First-principles data

Crystal  Symmetry  Method  Remark  Result
ordered In₀.₅Al₀.₅O  R3̄m  r2SCAN + SOC  The undoped crystal's own electrons and holes change the coefficient by 10 μV/K or more up to 10¹⁸ per cm³ at 300 K, up to 10¹⁹ at 600 K and up to 10¹⁹ at 900 K, and the second set's often at heavier doping and lower temperature too. Those values hang on the gap, and on giving electrons and holes the same relaxation time. r2SCAN usually makes a gap too narrow. HSE06 gives these bands a gap of 0.38 eV  undoped carriers of each sign (300 K) 2e+17 per cm³; undoped carriers of each sign (600 K) 4.7e+18 per cm³; undoped carriers of each sign (900 K) 1.7e+19 per cm³
ordered InSe₀.₅S₀.₅  R3m  r2SCAN + SOC  The undoped crystal's own electrons and holes change the coefficient by 10 μV/K or more up to 10¹⁸ per cm³ at 300 K, up to 10¹⁹ at 600 K and up to 10²⁰ at 900 K, and the second set's often at heavier doping and lower temperature too. Those values, of which some even have their sign reversed, hang on the gap, and on giving electrons and holes the same relaxation time. r2SCAN usually makes a gap too narrow. HSE06 gives these bands a gap of 0.49 eV  undoped carriers of each sign (300 K) 1.1e+17 per cm³; undoped carriers of each sign (600 K) 4.6e+18 per cm³; undoped carriers of each sign (900 K) 2.2e+19 per cm³
Ca₂Pd₂Ge  Fdd2  HSE06 + SOC  -  undoped carriers of each sign (300 K) 2.1e+20 per cm³; undoped carriers of each sign (600 K) 3e+20 per cm³; undoped carriers of each sign (900 K) 4.3e+20 per cm³
SrGaSn  P6₃/mmc  r2SCAN + SOC  The undoped crystal's own electrons and holes change the coefficient by 10 μV/K or more up to 10²¹ per cm³ at 300 K, up to 10²¹ at 600 K and up to 10²¹ at 900 K, and the second set's often at heavier doping and lower temperature too. Those values, of which some even have their sign reversed, hang on the overlap, and on giving electrons and holes the same relaxation time. r2SCAN can close a real gap. HSE06 gives these bands no gap  undoped carriers of each sign (300 K) 5.3e+20 per cm³; undoped carriers of each sign (600 K) 5.7e+20 per cm³; undoped carriers of each sign (900 K) 6.2e+20 per cm³
La5GaTe8  I-4  HSE06 + SOC  -  undoped carriers of each sign (900 K) 2.6e+16 per cm³
LiSrBi  Pnma  r2SCAN + SOC  The undoped crystal's own electrons and holes change the coefficient by 10 μV/K or more up to 10¹⁸ per cm³ at 600 K and up to 10¹⁹ at 900 K, and the second set's often at heavier doping and lower temperature too. Those values hang on the gap, and on giving electrons and holes the same relaxation time. r2SCAN usually makes a gap too narrow. HSE06 gives these bands a gap of 0.50 eV  undoped carriers of each sign (300 K) 1.5e+15 per cm³; undoped carriers of each sign (600 K) 3.8e+17 per cm³; undoped carriers of each sign (900 K) 3.4e+18 per cm³
NaSrAs  P6̄2m  HSE06 + SOC  -  undoped carriers of each sign (900 K) 1.6e+15 per cm³
NbP  I41md  HSE06 + SOC  -  undoped carriers of each sign (300 K) 3.9e+19 per cm³; undoped carriers of each sign (600 K) 9.3e+19 per cm³; undoped carriers of each sign (900 K) 1.9e+20 per cm³
BaAgBiSe3  P21/m  r2SCAN + SOC  The undoped crystal's own electrons and holes change the coefficient by 10 μV/K or more up to 10¹⁸ per cm³ at 600 K and up to 10¹⁹ at 900 K, and the second set's often at heavier doping and lower temperature too. Those values, of which some even have their sign reversed, hang on the gap, and on giving electrons and holes the same relaxation time. r2SCAN usually makes a gap too narrow. HSE06 gives these bands a gap of 1.00 eV  undoped carriers of each sign (600 K) 2.5e+17 per cm³; undoped carriers of each sign (900 K) 3.3e+18 per cm³
LaYCu₂O₂Te₂  P4mm  HSE06 + SOC  -  undoped carriers of each sign (900 K) 1.3e+15 per cm³
MgSiAsP  Cc  r2SCAN + SOC  -  undoped carriers of each sign (900 K) 4.3e+15 per cm³
Li2PtH2  Immm  HSE06 + SOC  -  undoped carriers of each sign (300 K) 1.2e+21 per cm³; undoped carriers of each sign (600 K) 1.2e+21 per cm³; undoped carriers of each sign (900 K) 1.3e+21 per cm³
BaMg₅Sb₄  P3̄m1  r2SCAN + SOC  The undoped crystal's own electrons and holes change the coefficient by 10 μV/K or more up to 10¹⁸ per cm³ at 600 K and up to 10¹⁹ at 900 K, and the second set's often at heavier doping and lower temperature too. Those values, of which some even have their sign reversed, hang on the gap, and on giving electrons and holes the same relaxation time. r2SCAN usually makes a gap too narrow. HSE06 gives these bands a gap of 0.65 eV  undoped carriers of each sign (300 K) 1.1e+14 per cm³; undoped carriers of each sign (600 K) 1.2e+17 per cm³; undoped carriers of each sign (900 K) 1.8e+18 per cm³
CuSbS₃  R3̄  r2SCAN + SOC  The undoped crystal's own electrons and holes change the coefficient by 10 μV/K or more up to 10¹⁸ per cm³ at 300 K, up to 10¹⁹ at 600 K and up to 10²⁰ at 900 K, and the second set's often at heavier doping and lower temperature too. Those values, of which some even have their sign reversed, hang on the gap, and on giving electrons and holes the same relaxation time. r2SCAN usually makes a gap too narrow. HSE06 gives these bands a gap of 0.86 eV  undoped carriers of each sign (300 K) 4.3e+16 per cm³; undoped carriers of each sign (600 K) 3.4e+18 per cm³; undoped carriers of each sign (900 K) 2.1e+19 per cm³
V₂Mo₂O₁₁  R3̄m  r2SCAN + SOC  The undoped crystal's own electrons and holes change the coefficient by 10 μV/K or more up to 10¹⁸ per cm³ at 600 K and up to 10¹⁹ at 900 K, and the second set's often at heavier doping and lower temperature too. Those values, of which some even have their sign reversed, hang on the gap, and on giving electrons and holes the same relaxation time. r2SCAN usually makes a gap too narrow. HSE06 gives these bands a gap of 1.74 eV  undoped carriers of each sign (600 K) 4.6e+16 per cm³; undoped carriers of each sign (900 K) 2.2e+18 per cm³
MgTiNi₂Sb₂  I4̄2d  r2SCAN + SOC  The undoped crystal's own electrons and holes change the coefficient by 10 μV/K or more up to 10¹⁹ per cm³ at 600 K and up to 10²⁰ at 900 K, and the second set's often at heavier doping and lower temperature too. Those values hang on the gap, and on giving electrons and holes the same relaxation time. HSE06 gives these bands a gap of 0.54 eV  undoped carriers of each sign (300 K) 8.7e+15 per cm³; undoped carriers of each sign (600 K) 2.2e+18 per cm³; undoped carriers of each sign (900 K) 2e+19 per cm³